DFT results

PBEsol run on NaSc7C6 (space group P1), middle pair (remark: doubtful) finished: pair association energy (negative favors association) = 0.234 eV
HSE06 run on Co2Cu2Al (space group R-3m), (10-11) surface, 4.4 Å film finished: net spin moment = 0.76 μB/atom
HSE12 run on SrInP(100) slab (space group P4/nmm, tetragonal), t_film = 10.7 Å finished: theoretical E_g = 0.00 eV
LDA run on SrAgCu(11-20) slab (space group P-6m2, hexagonal), t_film = 8.9 Å finished: E_vac − E_F = 3.02 eV
PBEsol run on dititanium carbide(100) slab (space group Pnma, orthorhombic), t_film = 14.9 Å finished: density of states N(E) averaged over approximately E_F ± 0.2 eV = 0.826 states/eV per atom
PBE0-1/3 run on ScAs3S6 (space group P21/m), P substituting for S (site 2 of 6), 1 in 24 finished: theoretical largest energy gap near the Fermi level = 1.948 eV, theoretical HOMO-LUMO energy gap ΔE_HL = 1.948 eV, M_tot per cell = 1 μB, maximum spin magnetic moment on a single atom = 0.343 μB
AM05 run on BaCaLa (space group P4/nmm, tetragonal) finished: density of states N(E) averaged over approximately E_F ± 0.4 eV = 1.361 states/eV per atom
PET-OMat-S (machine-learned potential) run on ScAg2Zn (space group Cmcm, orthorhombic) finished: E_form = -0.22 eV atom⁻¹
SOGGA11 run on Pd4Co3CuO8 (space group R-3m, rhombohedral) finished: theoretical E_g = 0.00 eV
HSE06 run on MgScZnIn(110) slab (space group F-43m, cubic), t_film = 21.6 Å finished: E_vac − E_F = 4.16 eV
GAM run on Cu7Zn2 (space group P-62m) (remark: doubtful: it includes the strain energy of another functional's geometry) finished: E_form = 0.02 eV atom⁻¹
HSE06 run on Zr10AlSnSb4 (space group I422), Cd substituting for Sb, 25% Cd finished: density of states N(E) averaged over approximately E_F ± 0.4 eV = 0.593 states/eV per atom
HSE06 run on Ta4W (space group I4/m), (100) surface, 3.6 Å film finished: density of states N(E) averaged over approximately E_F ± 0.2 eV = 1.062 states/eV per atom
r2SCAN+SOC run on α-tungsten diphosphide(110) slab, t_film = 8.7 Å finished: E_vac − E_F = 4.98 eV
HSE06 run on Pd3InSn(100) slab (space group C2/m, monoclinic), t_film = 4.9 Å finished: E_vac − E_F = 4.55 eV
PBEsol run on RuBiPb (space group Fdd2, orthorhombic) finished: density of states N(E) averaged over approximately E_F ± 0.4 eV = 0.718 states/eV per atom, VRH shear modulus G = 35.38 GPa, VRH Young's modulus = 93.14 GPa, highest Γ-point phonon frequency of the simulation cell = 202.8 cm⁻¹, Poisson's ratio (Voigt–Reuss–Hill average) = 0.316, longitudinal sound velocity v_l (polycrystalline) = 3.307 km s⁻¹